DFT (LDA) gives a neutral Si vacancy (site 4 of 6) in Si2CGe (space group P3m1) (36-atom cell, from the pure elements) (remark: doubtful: it includes the strain energy of another functional's geometry) an E_f of -1.06 eV. revTPSS predicts that a neutral Zr vacancy (4-fold site) in HfZr2TiO8 (space group I-4) (24-atom cell, from the pure elements) (remark: doubtful: it includes the strain energy of another functional's geometry) has an E_f of 16.36 eV. DFT-PBE gives a neutral Nb interstitial in Nb5Se4 (space group I4/m) (27-atom cell, Se-rich) (remark: doubtful: it includes the strain energy of another functional's geometry) an E_f of 4.59 eV. DFT-PBE predicts that a neutral O vacancy (next to 1 Nb) in Ba2FeNbO6 (space group Amm2) (30-atom cell, from the pure elements) (remark: not the ground state) has an E_f of 3.56 eV. MACE-MPA-0 (machine-learned potential) gives a neutral Cs-site vacancy (12-fold site) in tetragonal Cs3NbO8 (space group I-42m) (48-atom supercell, referenced to the pure elements) an E_f of 3.20 eV. MACE-MPA-0+D3(BJ) (machine-learned potential) gives a neutral H interstitial in Sb2Se2Te (space group R-3m) (under +1% of biaxial strain in the (0001) plane (on the ordered crystal's own axes), 35-atom cell, from the pure elements) an E_f of 0.48 eV. DFT-PBEsol gives a neutral Al antisite on the Sc site (site 2 of 2) in rhombohedral Sc2In2AlN5 (space group R3m) (40-atom supercell, referenced to the pure elements) an E_f of 1.98 eV. DFT-PBE gives a neutral N-site vacancy (site 2 of 4) in α-Ge3N4 (supercell of 28 atoms, under germanium-rich conditions) an E_f of 2.41 eV.